{"formula": "Pr2USe5", "sg": "Pnma", "case": "(001) surface, ending in Se over 3 Se, from the bulk band edges", "xc": "r2SCAN+rVV10", "remark": "4f levels left out", "E_vac − E_VBM [eV]": 5.24}
{"formula": "La5MgRe3O16", "sg": "P-1", "case": "(001) surface, ending in half a plane of La over O, from the bulk band edges", "xc": "r2SCAN", "E_vac − E_VBM [eV]": 4.18}
{"formula": "orthorhombic CaMgOS", "sg": "Pca2₁", "case": "(120) facet, CaS-terminated, with MgO beneath, from the bulk band edges", "xc": "r2SCAN", "E_vac − E_VBM [eV]": 5.31}
{"formula": "Ba2AgTeO6", "sg": "I4/m", "case": "(112) surface, ending in O over O and O, from the bulk band edges", "xc": "r2SCAN", "E_vac − E_VBM [eV]": 6.16}
{"formula": "cubic ScRhZn₄", "sg": "F-43m", "case": "(111) facet, Sc-terminated, with Zn beneath, from the bulk band edges", "xc": "HSE06", "E_vac − E_VBM [eV]": 3.35}
{"formula": "trigonal NaCaAlF₆", "sg": "P321", "case": "(10-10) facet, F-terminated, with F, F and NaCaAl beneath, from the bulk band edges", "xc": "HSE06", "E_vac − E_VBM [eV]": 10.95}
{"formula": "monoclinic tungsten(IV) oxide", "case": "(100) facet, O-terminated, with W beneath, from the bulk band edges", "xc": "r2SCAN+U", "E_vac − E_VBM [eV]": 4.66}
{"formula": "monoclinic C₄H₈Cl₂NpO₃", "sg": "C2/c", "case": "(110) facet, terminated by H (out of HC), with H, C, a half layer of H, a half layer of C, a half layer of H, C, O, C (out of HC) and O beneath, from the bulk band edges", "xc": "HSE06", "E_vac − E_VBM [eV]": 6.97}
{"formula": "tetragonal CaAg₂ZrF₈", "sg": "I-4", "case": "(112) facet, terminated by 3 F, with CaAg₂ZrF beneath, from the bulk band edges", "xc": "r2SCAN", "E_vac − E_VBM [eV]": 6.83}
{"formula": "orthorhombic CsLa₂CuSe₄", "sg": "Cmcm", "case": "(130) facet, terminated by a half layer of Cu, with Cs beneath, from the bulk band edges", "xc": "HSE06", "E_vac − E_VBM [eV]": 4.68}
{"formula": "monoclinic Cu₂HgSiTe₂Se₂", "sg": "C2", "case": "(100) facet, terminated by a half layer of Cu, with Te beneath, from the bulk band edges", "xc": "r2SCAN+rVV10", "E_vac − E_VBM [eV]": 4.56}
{"formula": "monoclinic Ag₂Ga₂Te₃S", "sg": "C2", "case": "(110) facet, Ag-terminated, with Te beneath, from the bulk band edges", "xc": "HSE06", "E_vac − E_VBM [eV]": 5.52}
{"formula": "CuAu-ordered Ga2AsP", "sg": "P-4m2", "case": "(001) surface, ending in half a plane of Ga over P, from the bulk band edges", "xc": "HSE06", "E_vac − E_VBM [eV]": 5.15}
{"formula": "orthorhombic CdSb₂", "sg": "Pna2₁", "case": "(010) facet, Sb-terminated, with Cd beneath, from the bulk band edges", "xc": "HSE06", "E_vac − E_VBM [eV]": 5.36}
{"formula": "RbMnCl3", "sg": "Pm-3m", "case": "(210) surface, ending in half a plane of RbCl over MnCl2, from the bulk band edges", "xc": "r2SCAN+U", "E_vac − E_VBM [eV]": 7.16}
{"formula": "tetragonal Cu₂InAlSe₄", "sg": "I-4", "case": "(101) facet, Se-terminated, with Al beneath, from the bulk band edges", "xc": "HSE06", "E_vac − E_VBM [eV]": 5.88}
{"formula": "tetragonal sodium tetraphenylboron", "sg": "I-42m", "case": "(110) facet, H-terminated, with C beneath, from the bulk band edges", "xc": "r2SCAN+rVV10", "E_vac − E_VBM [eV]": 5.50}
{"formula": "orthorhombic Zn₂SiO₅", "sg": "Imm2", "case": "(010) facet, terminated by 2 O, with 2 Zn beneath, from the bulk band edges", "xc": "r2SCAN", "E_vac − E_VBM [eV]": 7.25}
{"formula": "monoclinic Mg₂Si₂AsP₃", "sg": "C2", "case": "(30-1) facet, P-terminated, with Mg₂Si₂AsP beneath, from the bulk band edges", "xc": "HSE06", "E_vac − E_VBM [eV]": 5.92}
{"formula": "rhombohedral MgPdO₃", "sg": "R3c", "case": "(10-14) facet, terminated by a half layer of O, with O and Pd beneath, from the bulk band edges", "xc": "HSE06", "E_vac − E_VBM [eV]": 8.12}
{"formula": "orthorhombic ordered Hg₀.₂₅Zn₀.₇₅S", "sg": "Pmn2₁", "case": "(100) facet, HgZnS₂-terminated, with S beneath, from the bulk band edges", "xc": "HSE06", "E_vac − E_VBM [eV]": 6.44}
{"formula": "triclinic sodium orthostannate", "sg": "P-1", "case": "(010) facet, O-terminated, with O and 2 Na beneath, from the bulk band edges", "xc": "HSE06", "E_vac − E_VBM [eV]": 7.30}
{"formula": "tetragonal Y₃Si₆N₁₁", "sg": "P4bm", "case": "(100) facet, N-terminated, with Si beneath, from the bulk band edges", "xc": "r2SCAN", "E_vac − E_VBM [eV]": 5.19}
{"formula": "yellow thallium monoiodide", "case": "(111) facet, Tl-terminated, with I beneath, from the bulk band edges", "xc": "r2SCAN+rVV10", "E_vac − E_VBM [eV]": 5.63, "measured": "TlI (Cmcm): ionisation energy = 5.6 eV (photoelectric emission)"}